Calculated properties

Ga2GeTe (space group I-42d) by PBEsol => elastic shear modulus 30 GPa, elastic modulus (E) 76 GPa
Ag (space group Fm-3m) by r2SCAN => elastic shear modulus 29 GPa, elastic modulus (E) 80 GPa; vs observed: shear modulus = 29 GPa (fcc), Young's modulus = 83 GPa (polycrystal, annealed, commercial purity)
orthorhombic TaZnAl (space group Cmcm) by r2SCAN => elastic shear modulus 120 GPa, elastic modulus (E) 291 GPa
Ti5Mo3 (space group C2/m) by r2SCAN+rVV10 => elastic shear modulus 45 GPa, elastic modulus (E) 122 GPa